Calculated properties

Formula; Space group; System; Method; Remark; Result
COOH on Ir(211) in the presence of preadsorbed Cp (1.6 × 10¹⁴ cm⁻²); -; 1.82 nm² cell; r2SCAN+rVV10//rev-vdW-DF2; the same calculation in rev-vdW-DF2 missed its lab check on clean surfaces; ΔE_f (vs. H2O(g), CH4(g), H2(g)) 0.59 eV
perovskite-phase CaTiO3 with 1 zinc and 2 tantalum co-substituted for titanium in every 8 formula units; -; lowest arrangement found, stress-free, space group P1; r2SCAN+rVV10; not checked against measurements; "mean Ta–X distance (X = bonded atom) 1.975 Å; minimum Ta bond distance d_min 1.929 Å; ECoN(Ta) 5.9; maximum deviation of tantalum from its ideal crystallographic position 0.01 Å; maximum deviation of oxygen from its ideal crystallographic position 0.55 Å"
SiHCl3* → SiHCl2* + Cl* on Co/Si-terminated CoSi(100) with 1.3 iPr-amd per nm²; -; 1.56 nm² cell, iPr-amd: N,N'-diisopropylacetamidinate; RPBE//rev-vdW-DF2; not checked against measurements; reaction energy at infinite separation of the adsorbed species -1.47 eV
amorphous In-Ga-Zn-O (In:Ga:Zn = 3:1:1); -; "In atom (bonded to 4 O and 1 H; to 5 O without the defect; 2.11 Å from the defect) at an O vacancy holding one H (charge -1; as H on metal; the missing O was bonded to 4 In; nearest metals In at 2.2 Å, In at 2.3 Å, In at 2.5 Å, In at 2.6 Å and Ga at 3.5 Å)"; LAK on r2SCAN geometries; "such values missed their lab check, which had only other elements; a learned potential made the glass; it may ionize in a larger cell; metals trap two of the electrons, and in HSE06 such forms are almost never as stable as charge +1"; ¹¹⁵In quadrupolar coupling constant C_Q -293 MHz
Al2O3 (aluminum(III) oxide); R-3c; cleavage along a (01-12) plane doped with Ca at Al sites, corundum-type structure, 2.05 Ca per nm² or 1 per 2 primitive cells of the plane, neutral cell, cut between atomic planes 1.35 Å apart, with O outermost on both sides; r2SCAN; on a k-mesh that may miss the band edges; "calculated bandgap at a rigid opening displacement of 0.25 Å 0.33 eV; calculated bandgap at a rigid opening displacement of 0.4 Å 0.30 eV; calculated bandgap at a rigid opening displacement of 0.45 Å 0.29 eV; calculated bandgap at a rigid opening displacement of 0.65 Å 0.23 eV; calculated bandgap at a rigid opening displacement of 0.9 Å 0.18 eV; calculated bandgap at a rigid opening displacement of 1.4 Å 0.13 eV"
bare, unpassivated amorphous HfO2; -; "surface Hf atom (bonded to 6 O, and to O of the adsorbate; 2.0 Å below the adsorbate-free surface's top heavy atom) beside reacted acetylacetone (enol) (split into C5H7O2 (on Hf) and H (on O)), coverage 0.84 per nm²"; r2SCAN+rVV10; "one small patch, and a learned potential made the glass; other products may be lower"; "min. Hf-O bond distance 2.00 Å; largest bond length d(Hf–O) 2.61 Å; Hf–O(ads) bond length 2.15 Å"
heavily Se-doped GaAlAs2 (P-4m2) with 1.56% substitution on the As sublattice (3.4×10²⁰ cm⁻³); -; ordered alloy, periodic array of neutral dopants, at the undoped r2SCAN lattice, no spin-orbit coupling; TASK on r2SCAN geometries; the same calculation in HSE06 missed its lab check; "optical effective mass for the same electron doping modeled by a rigid Fermi-level shift in the undoped host 0.281 mₑ; rigid-band unscreened plasma energy of the pristine host at equal electron density 1.30 eV"
InSb (F-43m) with C replacing 6.25% of the Sb atoms (9.0×10²⁰ cm⁻³); -; periodic array of neutral dopants, at the undoped r2SCAN+rVV10 lattice, no spin-orbit coupling; LAK on r2SCAN geometries; the same calculation in HSE06 missed its lab check; "Burstein–Moss shift ΔE_BM (undoped host, rigid bands, same hole concentration) 0.600 eV; optical effective mass m*_opt (undoped host, rigid bands, same hole concentration) 0.405 mₑ; unscreened ħω_p (undoped host, rigid bands, same hole concentration) 1.75 eV"
amorphous InZnO_x (In/Zn = 1/1); -; "O atom (neighbours Zn at 1.85 Å (which has 3 O), Zn at 2.01 Å (4 O), Zn at 2.07 Å (4 O), In at 2.09 Å (5 O); 3.67 Å from the defect) at an O vacancy (charge +2; the missing O was bonded to 1 In and 2 Zn; nearest metals Zn at 2.0 Å, In at 2.1 Å, Zn at 2.4 Å, Zn at 3.4 Å and Zn at 3.4 Å)"; r2SCAN with half a core hole; "such values missed their lab check; a learned potential made the glass; includes a lasting rearrangement of the glass"; "change in oxygen K-edge X-ray absorption onset energy from that of the same atom without the defect -0.27 eV; O K-edge absorption centroid shift relative to the same atom without the defect 0.02 eV"
complexation equilibrium [Cu(H2O)6]²⁺ + C5H8NO2⁻ ⇌ [Cu(C5H8NO2)(H2O)3]⁺ + 3 H2O in water; -; ligand, in any protonation state: L-prolinate; ωB97M-V/SMD//B3LYP-D4 with 12 explicit outer waters; "this method missed its lab check; the method's mean absolute error on like measurements is 2.5 log units"; "log K for binding at 25 °C 13.8; Δ_rG⦵(25 °C) -78.7 kJ mol⁻¹"
bare Pd(111); -; "C atom (in C2H5Ga; bonded to 3 H and C) of reacted GaEt3 (split into C2H5Ga (on Pd) and 2 × C2H5 (on Pd)), coverage 0.95 per nm²"; r2SCAN ΔSCF on r2SCAN+rVV10 geometries; "not checked against measurements; other products may be lower"; initial-state part of the C 1s shift (relative to C bonded to 3 H and C in gaseous GaEt3, after adding the adsorbate-free surface's work function) 1.30 eV
reaction ZrHI3* + H* → ZrI3* + H2* on Al-terminated D023-ZrAl3(110); -; -; RPBE//rev-vdW-DF2; "the saddle is only one stage's, and another may be higher; a lower path, on which other bonds change too, may exist; DFT didn't follow the whole path"; ΔE‡ from the separately adsorbed reactants 0.98 eV
bilayer of H-MoSeTe (Se-Mo-Te from the bottom) in AbA BaB stacking; -; sites lettered from the bottom, anions in capitals; HSE06 on r2SCAN+rVV10 geometries; not checked against measurements; calculated VBM–CBM gap 1.03 eV
a free-standing (101) film of 6 cation layers cut from tetragonal (P42/nmc) Hf0.5Zr0.5O2; -; indexed on a 3.6 × 3.6 × 5.2 Å cell, Hf and Zr in alternate planes, with 2 H2O taken up on each face, doped with 1 Ti for Hf per 45 Å² cell, dopants in the middle layers; r2SCAN on r2SCAN+rVV10 geometries; "not checked against measurements; the doped film is only metastable"; solution energy relative to rutile TiO2 and monoclinic HfO2 0.190 eV per Ti
a-InGaZnO4 terminated by OH at an areal density of 6.9 nm⁻²; -; band of the symmetric C-H stretch of CH3 bonded to Al (one mode per cell) at the reacting site before the step O-AlMe(OiPr)* + H2O → O-Al(OH)(OiPr)* + CH4 (earlier: AlMe2(OiPr) monomer binds at O-H and loses Me as CH4), 1.2 nm² cell; rev-vdW-DF2; "such values missed their lab check in r2SCAN+rVV10; one small patch, and a learned potential made the glass"; ν̃_harm 2927 cm⁻¹
the reaction Hf(CpH)(NH2)* → Hf(CpH)* + NH2* on Hf/N-terminated HfN(100); -; -; harmonic transition-state theory on RPBE//rev-vdW-DF2; -; "log10 of the forward rate constant in s⁻¹ at 200 °C 0.0; log10 of the forward rate constant in s⁻¹ at 300 °C 2.2; log10 of the forward rate constant in s⁻¹ at 400 °C 3.8; log₁₀(k_−1/s⁻¹), reverse step, per site with θ = 1 for each reacting adsorbate, T = 300 °C 11.3"